First-principles data

Compound; Space group; Case; Method; Result
Ba3Hf2S7; I4/mmm; (001) surface plane, terminated by S over Ba; r2SCAN+rVV10; change in distance of the outermost S atoms from the slab midplane on relaxation 0.01 Å
Cu2PSe4; I-42m; (100) surface plane, terminated by 2 Se over Cu2P; r2SCAN meta-GGA; change in distance of the outermost Se atoms from the slab midplane on relaxation 0.07 Å
SrZnBi2; I4/mmm; (101) surface plane, terminated by a half layer of Bi over Bi and Zn; r2SCAN+rVV10; change in distance of the outermost Bi atoms from the slab midplane on relaxation 0.03 Å
SnGe; P63mc; (10-10) surface, ending in SnGe over SnGe; r2SCAN meta-GGA; "change in distance of the outermost Sn atoms from the slab midplane on relaxation -0.55 Å; change in distance of the outermost Ge atoms from the slab midplane on relaxation 0.32 Å"
BiNiO3; P-1; (-112) surface plane, terminated by a half layer of O over a half layer of O, 2 O and O; r2SCAN+U; change in distance of the outermost O atoms from the slab midplane on relaxation -0.24 Å
Mg2NiO3; Immm; (101) surface plane, terminated by MgO over NiO; r2SCAN+U; "change in distance of the outermost O atoms from the slab midplane on relaxation 0.01 Å; change in distance of the outermost Mg atoms from the slab midplane on relaxation -0.08 Å"
V3B4; Immm; (011) surface, ending in half a plane of V over V and B; r2SCAN meta-GGA; change in distance of the outermost V atoms from the slab midplane on relaxation -0.20 Å
Mo2C; P-31m; (0001) surface plane, terminated by a half layer of C over 3 Mo; r2SCAN meta-GGA; change in distance of the outermost C atoms from the slab midplane on relaxation -0.22 Å
Ho6Co2Al; Immm; (100) surface plane, terminated by Ho over Ho and Ho2Co2Al; r2SCAN meta-GGA; change in distance of the outermost Ho atoms from the slab midplane on relaxation -0.38 Å
TbNi4Au; F-43m; (100) surface plane, terminated by a half layer of Au over 2 Ni; r2SCAN meta-GGA; change in distance of the outermost Au atoms from the slab midplane on relaxation -0.23 Å
dolomite CaMg(CO3)2; -; (0001) surface plane, terminated by a half layer of Ca over CO3; r2SCAN meta-GGA; change in distance of the outermost Ca atoms from the slab midplane on relaxation -0.34 Å
TbFeO3; Pnma; (001) surface, ending in 2 O over O; r2SCAN+U; change in distance of the outermost O atoms from the slab midplane on relaxation -0.21 Å
Tl2AlF5; Cmcm; (100) surface plane, terminated by a half layer of Tl over F; r2SCAN meta-GGA; change in distance of the outermost Tl atoms from the slab midplane on relaxation -0.11 Å
Tl3BiCl6; P42/m; (110) surface, ending in half a plane of Tl over Cl; r2SCAN+rVV10; change in distance of the outermost Tl atoms from the slab midplane on relaxation -0.26 Å
Y2SiSe; I41/amd; (100) surface plane, terminated by Y2SiSe over Y2SiSe; r2SCAN meta-GGA; "change in distance of the outermost Y atoms from the slab midplane on relaxation -0.12 Å; change in distance of the outermost Si atoms from the slab midplane on relaxation 0.04 Å; change in distance of the outermost Se atoms from the slab midplane on relaxation 0.13 Å"
β′-Mg9Si5; -; (0001) surface plane, terminated by Mg3Si over Si; r2SCAN meta-GGA; "change in distance of the outermost Si atoms from the slab midplane on relaxation 0.01 Å; change in distance of the outermost Mg atoms from the slab midplane on relaxation -0.15 Å"
HgZn3Te4; Pmn21; (010) surface, ending in HgZnTe over Te; r2SCAN+rVV10; "change in distance of the outermost Zn atoms from the slab midplane on relaxation -0.67 Å; change in distance of the outermost Hg atoms from the slab midplane on relaxation -0.61 Å; change in distance of the outermost Te atoms from the slab midplane on relaxation 0.20 Å"
ScHfN2; P4/mmm; (110) surface, ending in ScHfN2 over ScHfN2; r2SCAN meta-GGA; "change in distance of the outermost Sc atoms from the slab midplane on relaxation -0.06 Å; change in distance of the outermost Hf atoms from the slab midplane on relaxation -0.12 Å; change in distance of the outermost N atoms from the slab midplane on relaxation 0.01 Å"
ErZn12; I4/mmm; (110) surface plane, terminated by a half layer of Zn over 2 Zn and 2 Zn; r2SCAN meta-GGA; change in distance of the outermost Zn atoms from the slab midplane on relaxation -0.04 Å
Y3WB7; Cmcm; (100) surface plane, terminated by Y3WB7 over Y3WB7; r2SCAN meta-GGA; "change in distance of the outermost Y atoms from the slab midplane on relaxation 0.24 Å; change in distance of the outermost W atoms from the slab midplane on relaxation -0.14 Å"
CaMgPt2Si2; P-3m1; (10-11) surface plane, terminated by a half layer of Mg over Pt; r2SCAN meta-GGA; change in distance of the outermost Mg atoms from the slab midplane on relaxation -0.03 Å
monoclinic Cu2GeS3; -; (010) surface plane, terminated by CuGeS2 over Cu2S2; r2SCAN meta-GGA; "change in distance of the outermost Ge atoms from the slab midplane on relaxation -0.47 Å; change in distance of the outermost Cu atoms from the slab midplane on relaxation -0.51 Å; change in distance of the outermost S atoms from the slab midplane on relaxation 0.19 Å"
MgAg2Ga; Fm-3m; (111) surface plane, terminated by a half layer of Mg over Ag; r2SCAN meta-GGA; change in distance of the outermost Mg atoms from the slab midplane on relaxation -0.21 Å
Zr5Si3N; P63/mcm; (10-10) surface plane, terminated by Si over Zr; r2SCAN meta-GGA; change in distance of the outermost Si atoms from the slab midplane on relaxation -0.05 Å